Cs₄H₂BrF (Imma) by r2SCAN+rVV10 shifted to the HSE06 gap -> onset of direct absorption at 1 per μm 4.19 eV, computed onset above band gap 0.11 eV, onset of direct absorption at 10 per μm 4.47 eV, direct absorption at 589 nm 0.00 per μm, efficiency of an ideal solar cell 0.5 μm thick by direct absorption 0.0 %
KFeGe₂O₆ (C2/c) by r2SCAN+U shifted to the HSE06 gap -> onset of direct absorption at 1 per μm 4.26 eV, computed onset above band gap 0.06 eV, onset of direct absorption at 10 per μm 4.46 eV, direct absorption at 589 nm 0.00 per μm, efficiency of an ideal solar cell 0.5 μm thick by direct absorption 0.0 %
Na₃ScMo₂O₆ (C2/m) by r2SCAN+U shifted to the HSE06 gap -> onset of direct absorption at 1 per μm 3.81 eV, computed onset above band gap 0.22 eV, onset of direct absorption at 10 per μm 3.87 eV, direct absorption at 589 nm 0.00 per μm, efficiency of an ideal solar cell 0.5 μm thick by direct absorption 0.3 %
ordered Cs₀.₅Rb₀.₅BiO₂ (C2) by r2SCAN shifted to the HSE06 gap -> onset of direct absorption at 1 per μm 3.72 eV, computed onset above band gap 0.46 eV, onset of direct absorption at 10 per μm 4.22 eV, direct absorption at 589 nm 0.00 per μm, efficiency of an ideal solar cell 0.5 μm thick by direct absorption 1.1 %
RbGe₂Cl₅ (Cmcm) by r2SCAN+rVV10 shifted to the HSE06 gap -> onset of direct absorption at 1 per μm 2.88 eV, computed onset above band gap 0.03 eV, onset of direct absorption at 10 per μm 2.93 eV, direct absorption at 589 nm 0.00 per μm, efficiency of an ideal solar cell 0.5 μm thick by direct absorption 6.0 %
KCaCdBr₅ (C2/c) by r2SCAN+rVV10 shifted to the HSE06 gap -> onset of direct absorption at 1 per μm 4.62 eV, computed onset above band gap 0.06 eV, onset of direct absorption at 10 per μm 5.22 eV, direct absorption at 589 nm 0.00 per μm, efficiency of an ideal solar cell 0.5 μm thick by direct absorption 0.0 %
C₄H₁₄Cl₂N₂Pd (P2₁/c) by r2SCAN+rVV10 shifted to the HSE06 gap -> onset of direct absorption at 1 per μm 4.20 eV, computed onset above band gap 0.02 eV, onset of direct absorption at 10 per μm 5.50 eV, direct absorption at 589 nm 0.00 per μm, efficiency of an ideal solar cell 0.5 μm thick by direct absorption 0.0 %
Zn₂SnTa₂O₈ (C2/c) by r2SCAN shifted to the HSE06 gap -> onset of direct absorption at 1 per μm 3.79 eV, computed onset above band gap 0.09 eV, onset of direct absorption at 10 per μm 3.89 eV, direct absorption at 589 nm 0.00 per μm, efficiency of an ideal solar cell 0.5 μm thick by direct absorption 0.3 %
ordered Rb₀.₅Li₀.₅Cl (Cmcm) by r2SCAN+rVV10 shifted to the HSE06 gap -> onset of direct absorption at 1 per μm 6.78 eV, computed onset above band gap 0.18 eV, onset of direct absorption at 10 per μm 7.79 eV, direct absorption at 589 nm 0.00 per μm, efficiency of an ideal solar cell 0.5 μm thick by direct absorption 0.0 %
SrAg₂SnF₈ (P2/m) by r2SCAN shifted to the HSE06 gap -> onset of direct absorption at 1 per μm 4.11 eV, computed onset above band gap 0.83 eV, onset of direct absorption at 10 per μm 7.15 eV, direct absorption at 589 nm 0.00 per μm, efficiency of an ideal solar cell 0.5 μm thick by direct absorption 0.4 %
Co2(PO4)(OH) (Pnnm) by r2SCAN+U shifted to the HSE06 gap -> onset of direct absorption at 1 per μm 4.78 eV, computed onset above band gap 0.44 eV, onset of direct absorption at 10 per μm 5.86 eV, direct absorption at 589 nm 0.00 per μm, efficiency of an ideal solar cell 0.5 μm thick by direct absorption 0.0 %
C10H9BrO5 (P-1) by r2SCAN+rVV10 shifted to the HSE06 gap -> onset of direct absorption at 1 per μm 3.78 eV, computed onset above band gap 0.11 eV, onset of direct absorption at 10 per μm 3.88 eV, direct absorption at 589 nm 0.00 per μm, efficiency of an ideal solar cell 0.5 μm thick by direct absorption 0.3 %
Cs₃ErF₆ (C2/m) by r2SCAN shifted to the HSE06 gap (remark: 4f levels left out) -> onset of direct absorption at 1 per μm 8.38 eV, computed onset above band gap 0.22 eV, onset of direct absorption at 10 per μm 9.48 eV, direct absorption at 589 nm 0.00 per μm, efficiency of an ideal solar cell 0.5 μm thick by direct absorption 0.0 %
strontium pyroantimonate (Imma) by r2SCAN shifted to the HSE06 gap -> onset of direct absorption at 1 per μm 3.94 eV, computed onset above band gap 0.60 eV, onset of direct absorption at 10 per μm 5.21 eV, direct absorption at 589 nm 0.00 per μm, efficiency of an ideal solar cell 0.5 μm thick by direct absorption 0.1 %
C₁₃H₁₈Cl₂FeN₄O (P1) by r2SCAN+rVV10 shifted to the HSE06 gap -> onset of direct absorption at 1 per μm 3.72 eV, computed onset above band gap 0.66 eV, onset of direct absorption at 10 per μm 5.00 eV, direct absorption at 589 nm 0.00 per μm, efficiency of an ideal solar cell 0.5 μm thick by direct absorption 0.8 %
C5H22B11NSn (P-1) by r2SCAN+rVV10 shifted to the HSE06 gap -> onset of direct absorption at 1 per μm 4.58 eV, computed onset above band gap 0.06 eV, onset of direct absorption at 10 per μm 4.71 eV, direct absorption at 589 nm 0.00 per μm, efficiency of an ideal solar cell 0.5 μm thick by direct absorption 0.0 %